Computed values

CuLa3Pd2 [P2_1/m] by r²SCAN => nearest-neighbour Pd–Cu distance 2.79 Å, nearest-neighbour La–Pd distance 3.01 Å
CoRh3 [Pm-3m] by r²SCAN => nearest-neighbour Co–Rh distance 2.66 Å
Co3FeHf2 [R-3m] by r²SCAN => nearest-neighbour Fe–Co distance 2.43 Å, nearest-neighbour Hf–Co distance 2.82 Å
MgRhRuZr [F-43m] by r²SCAN => nearest-neighbour Mg–Rh distance 2.75 Å, nearest-neighbour Mg–Ru distance 2.75 Å, nearest-neighbour Zr–Ru distance 2.75 Å
Gd2TeSe2 [Immm] by r²SCAN+rVV10 => nearest-neighbour Gd–Se distance 2.86 Å, nearest-neighbour Gd–Te distance 3.08 Å
Ag3Br2Cl6W [C2/m] by r²SCAN+U+rVV10 => nearest-neighbour W–Cl distance 2.37 Å, nearest-neighbour Ag–Br distance 2.63 Å
CrW [Pm-3m] by r²SCAN => nearest-neighbour W–Cr distance 2.61 Å
Zn2As2O7 (zinc pyroarsenate) [C2/c] by r²SCAN => nearest-neighbour As–O distance 1.65 Å, nearest-neighbour Zn–O distance 1.94 Å
Ni7Ga [P-6m2] by r²SCAN => minimum Ni–Ni interatomic distance 2.43 Å, nearest-neighbour Ni–Ga distance 2.48 Å
BeF12Sb2 [P1] by r²SCAN+rVV10 => nearest-neighbour Be–F distance 1.56 Å, nearest-neighbour Sb–F distance 1.85 Å
AlNb [P2_1/m] by r²SCAN => nearest-neighbour Nb–Al distance 2.71 Å
GaO3Rh [Cmc2_1] by r²SCAN+rVV10 => nearest-neighbour Ga–O distance 1.81 Å, nearest-neighbour Rh–O distance 2.03 Å
GaLa5Se8 [I-4] by r²SCAN+rVV10 => nearest-neighbour La–Se distance 3.01 Å, nearest-neighbour Ga–Se distance 3.09 Å
Ir2RhY4 [R-3m] by r²SCAN => nearest-neighbour Y–Ir distance 2.93 Å, nearest-neighbour Y–Rh distance 2.95 Å
F6K2Np [Immm] by r²SCAN+U => nearest-neighbour Np–F distance 2.20 Å, nearest-neighbour K–F distance 2.66 Å
Na4CuPd3O8 [C2/m] by r²SCAN => nearest-neighbour Cu–O distance 1.97 Å, nearest-neighbour Pd–O distance 2.01 Å, nearest-neighbour Na–O distance 2.24 Å
Ga6LaSc2 [P6/mmm] by r²SCAN => minimum Ga–Ga interatomic distance 2.35 Å, nearest-neighbour Sc–Ga distance 3.14 Å, nearest-neighbour La–Ga distance 3.18 Å
AlAuCaIn [Amm2] by r²SCAN => nearest-neighbour Au–Al distance 2.64 Å, nearest-neighbour Au–In distance 2.84 Å, nearest-neighbour Ca–Au distance 2.92 Å
AgCaLaS3 [Cmcm] by r²SCAN => nearest-neighbour Ag–S distance 2.50 Å, nearest-neighbour Ca–S distance 2.87 Å, nearest-neighbour La–S distance 2.89 Å
Na5O4Rh [C2/m] by r²SCAN => nearest-neighbour Rh–O distance 1.98 Å, nearest-neighbour Na–O distance 2.23 Å
C7H11NO5 [P-1] by r²SCAN+rVV10 => nearest-neighbour H–O distance 0.98 Å, nearest-neighbour C–H distance 1.08 Å, nearest-neighbour C–O distance 1.24 Å, nearest-neighbour C–N distance 1.34 Å
InSn2Sr8 [C2/m] by r²SCAN => nearest-neighbour Sr–Sn distance 3.35 Å, nearest-neighbour Sr–In distance 3.43 Å
Ag2CuRhCl6 [P1] by r²SCAN+rVV10 => nearest-neighbour Cu–Cl distance 2.24 Å, nearest-neighbour Rh–Cl distance 2.33 Å, nearest-neighbour Ag–Cl distance 2.52 Å
AlCaCu2 [R-3m] by r²SCAN => nearest-neighbour Cu–Al distance 2.46 Å, nearest-neighbour Ca–Cu distance 2.86 Å
LaMg5Sn2 [Immm] by r²SCAN => nearest-neighbour Mg–Sn distance 2.88 Å, nearest-neighbour La–Sn distance 3.33 Å
AlCdGaS4 [I-4] by r²SCAN => nearest-neighbour Al–S distance 2.26 Å, nearest-neighbour Ga–S distance 2.29 Å, nearest-neighbour Cd–S distance 2.55 Å
Ga2RhSc2 [P4/mbm] by r²SCAN => minimum Ga–Ga interatomic distance 2.51 Å, nearest-neighbour Rh–Ga distance 2.62 Å, nearest-neighbour Sc–Ga distance 2.69 Å
CrLi2S6Zr2 [C2/m] by r²SCAN => nearest-neighbour Cr–S distance 2.43 Å, nearest-neighbour Zr–S distance 2.57 Å, nearest-neighbour Li–S distance 2.59 Å
HoTaO4 (holmium tantalate) [P2/c] by r²SCAN => nearest-neighbour Ta–O distance 1.87 Å, nearest-neighbour Ho–O distance 2.27 Å
CsAgInBr6 [C2] by r²SCAN+rVV10 => nearest-neighbour Ag–Br distance 2.60 Å, nearest-neighbour In–Br distance 2.61 Å, nearest-neighbour Cs–Br distance 3.54 Å
Gd5In4Pt2 [Pbam] by r²SCAN => nearest-neighbour Gd–Pt distance 2.88 Å, nearest-neighbour Pt–In distance 2.96 Å, nearest-neighbour Gd–In distance 3.26 Å
IrNb4Rh5 [P-1] by r²SCAN => nearest-neighbour Nb–Rh distance 2.67 Å, nearest-neighbour Nb–Ir distance 2.70 Å